* W4S3O5, neutral V_{O} center (site 3 of 4) in a sheet, 36-atom host supercell: DFT (PBE) (remark: doubtful) VBM depth below vacuum 5.1 eV
* GeSb2Se4 [R3m], sheet, 1 layer: DFT-LDA (remark: doubtful) VBM depth below vacuum 4.9 eV